First-principles data

DFT-r2SCAN predicts that the (011) surface of Li3Ti3W5Os5Ir3Si8 (space group Amm2) has a surface energy of 2.37 J/m^2.

DFT-r2SCAN gives TaIrPd₂ (space group I4/mmm) an enthalpy of formation of -0.43 eV atom⁻¹.